Simulation summary

| formula | symmetry | theory | remark | ΔHf [eV per atom] | expt. |
|---|---|---|---|---|---|
| rhombohedral germanium(II) selenide | R3̄m | TPSS | doubtful: it includes the strain energy of another functional's geometry | -0.3 | GeSe (Pnma): formation enthalpy = -50.3 kJ/mol, or -0.261 eV/atom (298.15 K, fluorine combustion calorimetry) |